Computed values

1. Sc6MoO12 (space group #148), interstitial Sc (Sc(i)), under the most favorable growth conditions for the defect: r2SCAN with HSE06 band edges (remark: further charges may be stable) formation energy with Fermi level in mid gap 0.18 eV
2. FeOCl-type titanium nitride bromide, H in an interstitial position (H(i)), under the most favorable growth conditions for the defect: r2SCAN+rVV10 with HSE06 band edges formation energy with Fermi level in mid gap 0.18 eV